Within RPBE, Mg at the coincidence interface of Ir(111) with Si-terminated 3C-SiC(111) (one solute atom per 0.77 nm², matched at 4:3 surface cells, rotated by 30°, SiC strained by 1.9% and 1.9%) (remark: the same calculation in r2SCAN missed its lab check; an idealized interface, with no sites tried inside the SiC; the conductor would break within itself first; includes a transfer of charge that parted faces wouldn't have) is found to have a Rice-Wang change in work of separation per solute atom, solute on the SiC fracture surface (negative if embrittling) of 0.08 eV. Ru at the Ir(111)/TaN(0001) coincidence interface with Ta-terminated WC-type TaN (one solute atom per 1.02 nm², matched at 16:13 surface cells, rotated by 13.9°, TaN strained by 2.7% and 2.7%) was studied in RPBE (remark: the same calculation in r2SCAN missed its lab check; an idealized interface, with no sites tried inside the TaN; the conductor would break within itself first), where its Rice-Wang change in work of separation per solute atom, solute on the TaN fracture surface (negative if embrittling) equals -0.51 eV. Within GGA-PBEsol, Ar at the coincidence-site interface joining Mo(001) to TiN(001) (one solute atom per 0.79 nm², matched at 8:9 surface cells, rotated by 45°, TiN strained by -0.7% and -0.7%) (remark: the same calculation in r2SCAN missed its lab check; an idealized interface, with no sites tried inside the TiN; a lower, rearranged form isn't counted) is found to have a change in Griffith work of interfacial separation per solute atom (Rice-Wang, negative if embrittling), solute on the molybdenum fracture surface of -4.84 eV. Within r²SCAN, molybdenum at the coincidence-lattice interface of copper (111) with the nitrogen-terminated (111) face of TiN (one solute atom per 0.66 nm², matched at 4:3 surface cells, rotated by 30°, TiN strained by -2.4% and -2.4%) (remark: this method missed its lab check; an idealized interface, with no sites tried inside the TiN; the two sides sheared, so it depends on the coverage) is found to have a change in Griffith work of interfacial separation per solute atom (Rice-Wang, negative if embrittling), solute on the copper fracture surface of 1.65 eV and a change in work of separation per unit area (solute on the Cu fracture surface) of 0.40 J m-2.